Computed values

Crystal  Symmetry  Theory  Heat of formation [eV/atom]
ZnCuTa2  No. 99  r²SCAN  -0.01